Simulation summary

| Crystal | Symmetry | Case | Theory | Remark | Result |
|---|---|---|---|---|---|
| isolated neutral Mg–Rb diatomic system | - | lowest-energy state found, with respect to the isolated atoms | scalar-relativistic PBE0 | not checked against measurements | E$_{int}$ at R = 1.8 Å 7.654 eV; E$_{int}$ at R = 2 Å 4.738 eV; E$_{int}$ at R = 2.2 Å 3.080 eV; E$_{int}$ at R = 2.4 Å 2.049 eV; E$_{int}$ at R = 2.6 Å 1.342 eV; E$_{int}$ at R = 2.8 Å 0.785 eV |
| Nb (niobium) | Im$\bar{3}$m | vacancy-mediated jump of one Mn solute atom into an adjacent vacant Nb site, 2.86 Å hop along (0.5, 0.5, 0.5) in fractional coordinates | PBEsol + a wind-force scattering model | the same calculation in r2SCAN missed its lab check; its sign is often wrong in transition metals | electron-wind coefficient K = Z*$_{wind}$ ρ for current along the jump (negative for a push along the electron flow) 43 μΩ cm |
| amorphous HfO2 with 6.7 OH per nm² | - | H2O adsorbed on a full inhibitor layer of trichloro(propyl)silane (bound by Si(nPr)Cl3 + H* → SiC3H7Cl2* + HCl; 2.5 per nm²), 1.19 nm² cell | r2SCAN+rVV10 | this method missed its lab check on layers' densities and losses; one patch of a glass that a learned potential made | molecular E$_{ads}$, negative for exothermic adsorption -0.83 eV |
| Ru–(cyclic CH$_{2}$CHCHCHCHCH) fragment on the Ru(10$\bar{1}$5) surface | - | - | rev-vdW-DF2 | - | shortest Ru_ads–Ru_surf distance 2.48 Å; nearest-neighbour C_ads–Ru_surf distance 2.20 Å; max. C-C bond length (adsorbate) 1.52 Å; intra-adsorbate Ru–C bond length 2.09 Å |
| GaAs (gallium arsenide) | - | point defect Be$_{Ga}$, defects of charge -1, ignoring scattering from mobile carriers | r2SCAN + T-matrix and Boltzmann transport | this method missed its lab check on dopants that give free carriers; the defect's scattering is probably a little low | κ$_{L}$ at 300 K with 1 × 10¹⁷ defects/cm³ 42.6 W/m-K; lattice component of the thermal conductivity at 300 K with 1 × 10¹⁸ defects per cm³ 42.4 W/m-K; lattice thermal conductivity at 300 K for a defect concentration of 1 × 10¹⁹ cm⁻³ 41.0 W/m-K; κ$_{ph}$ (T = 300 K, N$_{def}$ = 1 × 10²⁰ cm⁻³) 33.0 W/m-K; k$_{L}$ (300 K, defect conc. 1e21 cm⁻³) 17.4 W/m-K |
| amorphous InGaZnO$_{4}$ | - | O atom (neighbours Zn at 1.89 Å (which has 4 O), Zn at 1.91 Å (4 O), In at 2.11 Å (6 O)), defect-free quenched configuration #4, spectral broadening 1 eV, measured ZnO peak used as the energy calibration standard | LAK with a full core hole on r2SCAN geometries | such values missed their lab check; a learned potential made the glass | leading-edge position of the O K-edge XAS at σ$_{abs}$ = 0.25 Mb 531.50 eV; O K-edge XAS centroid (528–548 eV) 538.13 eV; X-ray absorption peak energy E$_{p}$ (O K edge, 1st of 3 peaks) 534.2 eV; O K-edge photoabsorption peak location (no. 2 of 3) 535.8 eV; O K-edge absorption peak energy (3rd of 3 peaks) 544.2 eV |
| H-passivated Si(110) with a single H bonded to every outermost Si atom | - | reaction Si-H* + SiCl4 → Si-SiCl3* + HCl, 1.25 nm² surface unit cell | r2SCAN+rVV10 | - | d$_{TS}$(H–Cl) of the bond formed in the reaction 1.76 Å; Si-Si separation at the saddle point (bond formed in the reaction) 2.72 Å; d$_{TS}$(Si–H) of the bond cleaved in the reaction 1.81 Å; d$_{TS}$(Si–Cl) of the bond cleaved in the reaction 2.67 Å; TS imaginary frequency (lower bound) 697 cm⁻¹ |
| (101) surface of α-cristobalite SiO$_{2}$ with 4.9 Q³ silanols/nm² | - | band of the wag of NH2 bonded to Mo (mixed with the Mo-N stretch of NH2 bonded to Mo; one mode per cell) at the reacting site after the step O-MoCl4* + NH3 → O-MoCl3(NH2)* + HCl (earlier: MoCl5 binds at O-H and loses Cl as HCl), 1.6 nm² supercell | r2SCAN+rVV10 | such values missed their lab check in r2SCAN+rVV10; the product may have lower forms; less sure, as it couples to atoms that were held | harm. freq. 717 cm⁻¹ |
| TiSi (titanium monosilicide) | Pnma | point defect Ni$_{Ti}$ | RPBE | not checked against measurements | ΔE$_{f}$ relative to the most stable Ni site (Ti-rich limit set by E$_{f}$ = 0 for a native defect) 4.04 eV; ΔE$_{f}$ relative to the most stable Ni site (Si-rich limit set by E$_{f}$ = 0 for a native defect) 0.00 eV; relative formation energy of Ni (most stable site = 0) at chemical potentials midway between the two limits 0.84 eV |
| (110) surface of molybdenum with a 2×1 superstructure of oxygen in threefold hollows at half-monolayer coverage | - | surface Mo atom (bonded to O and 10 Mo, and to Cl of the adsorbate; 1.1 Å below the adsorbate-free surface's top heavy atom; one of 2 alike) beside reacted BCl3 (split into BCl2 (on Mo and O) and Cl (on Mo)), adsorption density 0.89 nm⁻² | r2SCAN on r2SCAN+rVV10 geometries | other products may be lower | ground-state QTAIM charge of Mo 0.49 e; final-state Bader charge of Mo, including the core-hole charge 0.05 e; initial-state ΔBE(Mo 3d5/2) range across like atoms (max − min) 0.12 eV |
| dissociation of adsorbed SiClI into SiCl* and I* on Si-terminated t-MoSi$_{2}$(112) (tetragonal) | - | - | optB88-vdW//rev-vdW-DF2 | not checked against measurements; the surface itself rearranges | ΔE$_{rxn}$ (species adsorbed separately) -0.19 eV |
| interstitial N$_{2}$ molecule in 2:1:1 amorphous In-Ga-Zn oxide (ratio In:Ga:Zn) | - | charge 0, as an N2 molecule, with N bonded to Zn at 2.40 Å, and N bonded to no metal | r²SCAN | a learned potential made the glass | N–N bond distance 1.097 Å; harmonic frequency of the defect's highest localized mode with the host clamped 2349 cm⁻¹; average Bader charge of those N atoms -0.06 e |
| Co segregated at the fcc Ir Σ5 (210)[001] symmetric tilt GB | - | replacing Ir, 3.03 solute atoms per nm² | LDA + Landauer transport | the same calculation in r2SCAN missed its lab check on pure metals' clean boundaries; what a magnetic solute adds depends strongly on the functional; may not be converged | change in specific resistance relative to the clean grain boundary 0.086 fΩ m²; resistance-area product 0.530 fΩ m²; mean electron reflection probability 52.3 %; specific Landauer conductance (per unit area) 0.9876 ×10¹⁵ S/m² |
| amorphous Ta2O5 with 4.7 OH per nm² | - | reaction [C4H9O3P]H* + Hf(NMe2)4 → [C4H9O3P]Hf(NMe2)3* + HNMe2 (Hf(NMe2)4 = tetrakis(dimethylamido)hafnium) at a full inhibitor layer of butylphosphonic acid (bound by BuPO3H2 + OH* → PC4H10O3* + H2O; 4.7 per nm²), less one molecule per cell,, 1.27 nm² cell | r2SCAN+rVV10 | one patch of a glass that a learned potential made; the reference layer relaxed to a lower form; the slab has a lower form | q$_{B}$(reacting O, TS) from Bader charge analysis -1.49 e; q$_{B}$(reacting H, TS) from Bader charge analysis 0.60 e; q$_{B}$(reacting Hf, TS) from Bader charge analysis 2.40 e; q$_{B}$(reacting N, TS) from Bader charge analysis -1.26 e |
| amorphous indium zinc oxide with an atomic In:Zn ratio of 1:2 | - | 84 O atoms, pristine, quenched model 1 | r²SCAN | such values missed their lab check; a learned potential made the glass | average absolute nuclear quadrupole coupling constant C_Q of ¹⁷O across all sites 2.50 MHz; site-averaged magnitude of the ¹⁷O NMR quadrupolar coupling C_Q (9 sites with 3 metal atoms in the first coordination shell) 3.95 MHz; site-averaged magnitude of the ¹⁷O NMR quadrupolar coupling C_Q (72 sites with 4 metal atoms in the first coordination shell) 2.32 MHz; site-averaged magnitude of the ¹⁷O NMR quadrupolar coupling C_Q (3 sites with 5 metal atoms in the first coordination shell) 2.52 MHz |
| wurtzite CoO(0001) with 5.7 bridging OH per nm² (a model of native cobalt oxide) | - | reaction O-H* + Hf(NMe2)4 → O-Hf(NMe2)3* + HNMe2 (Hf(NMe2)4 = tetrakis(dimethylamido)hafnium) at a full inhibitor layer of aniline (bound by aniline + OH* → C6H6N* + H2O; 3.6 per nm²), 1.40 nm² surface unit cell | r2SCAN+rVV10 | not checked against measurements; a product has no bond to the surface, and might desorb; a surface atom is drawn up, over an unknown barrier | reaction energy from the separated reactants to the adsorbed products -0.58 eV; E(separated products) − E(separated reactants) -0.09 eV |
| 3C-silicon carbide | - | point defect Al$_{C}$, charge state +3, 2 unpaired electrons, off-site Al resembling a vacancy-interstitial pair, free-carrier scattering neglected | PBEsol (partly with r2SCAN force constants) + T-matrix and Boltzmann transport | the same calculation in r2SCAN missed its lab check on dopants that give free carriers; the defect's scattering is probably a little low; leaves out scattering by the defect's spin or reorientation; may not be converged in the phonon mesh; rough, as it's largely extrapolated to long waves; from a small supercell, whose images affect the defect strongly | k$_{L}$ (300 K, defect conc. 1e21 cm⁻³) 53.1 W/m-K |
| ZnTe (zinc telluride) | - | point defect H$_{i}$, global-minimum configuration found for each charge state | DD-r2SCAN | not checked against measurements | relaxation volume at charge -1, Fermi level at the top of the valence band 5.0 Å³; V$_{rel}$ (q = -1, E$_{F}$ = CBM) -11.9 Å³; lowest (most negative or least positive) strain derivative of the formation energy among defect orientations, (001) biaxial tension, charge state -1, Fermi level at the valence band maximum -18 meV/%; maximum dE_f/dε over defect orientations for biaxial tensile strain in the (001) plane, q = -1, E$_{F}$ at the VBM -7 meV/%; strain derivative of the defect formation energy for uniaxial stress along [110] (tensile strain positive), charge state -1, E$_{F}$ at the VBM, minimum over defect orientations -11 meV/%; upper limit over orientations of the formation energy vs. tensile strain slope, uniaxial stress along [110], charge -1, Fermi energy at the valence band edge 5 meV/% |
| pristine Cu(111) | - | reaction MoCl5 → MoCl4* + Cl* at a full inhibitor layer of ethanol (bound by EtOH → C2H5O* + ½ H2; 4.7 per nm²), 1.48 nm² surface unit cell | r2SCAN+rVV10 | an unconfirmed saddle; the inhibitors move aside, over an unknown barrier | q$_{B}$(reacting Cu, TS) from Bader charge analysis 0.14 e; q$_{B}$(reacting Mo, TS) from Bader charge analysis 1.47 e; q$_{B}$(reacting Cl, TS) from Bader charge analysis -0.58 e |
| the reaction Hf(N(CH3)2)* → Hf(CH3NCH2)* + H* on Hf/N-terminated HfN(100) | - | - | harmonic transition-state theory on optB88-vdW//rev-vdW-DF2 | the same calculation in rev-vdW-DF2 missed its lab check on barriers; the program warned about an electronic state; the barrier may be too low, as DFT didn't follow the whole path | log10 of the forward rate constant in s⁻¹ at 200 °C 7.9; log10 of the forward rate constant in s⁻¹ at 300 °C 8.8; log10 of the forward rate constant in s⁻¹ at 400 °C 9.4; log10 of the reverse rate constant in s⁻¹ at 300 °C, per site at unit coverages 5.7 |
| adsorbed atomic Ca on the Ca-terminated surface of (311)-oriented C15 Al$_{2}$Ca | - | non-reconstructed surface, lowest-γ termination | GGA-PBEsol | the same calculation in r2SCAN missed its lab check on pure metals' adatoms; this ideal face wouldn't be stable in equilibrium | E$_{m∥}$, migration barrier in the [0$\bar{1}$1] direction 0.99 eV; migration energy barrier E$_{m}$ along [0$\bar{1}$1] with respect to the path's lowest metastable configuration 0.80 eV |
| isolated neutral Ne–Fe diatomic system | - | lowest electronic state found, head-on collision, vs. center-of-mass energy | scalar-relativistic LDA | not checked against measurements | r$_{min}$ at 1 eV 1.751 Å; r$_{min}$ at 3 eV 1.533 Å; r$_{min}$ at 10 eV 1.290 Å; r$_{min}$ at 30 eV 1.064 Å; r$_{min}$ at 100 eV 0.809 Å; r$_{min}$ at 300 eV 0.587 Å |
| product complex of the gas-phase reaction Hf(CH3)2Cp2 + Si(OH)(OSiH3)3 → Hf(CH3)Cp2(OH) + Si(CH3)(OSiH3)3 | - | singlet; second reactant: a molecular model of a lone silanol; surface modeled: silica | PBE0-D3(BJ)//ωB97X-D3(BJ) | not checked against measurements | ΔH(298 K) relative to separated reactants -87.8 kJ mol⁻¹ |
| a (110) superlattice of perovskite SrTiO3 and LaAlO3 | - | 3 and 1 cation planes in turn, stress-free, space group Pmma | DD-PBE0 on r2SCAN+rVV10 geometries | not checked against measurements | theoretical VBM–CBM gap 3.68 eV |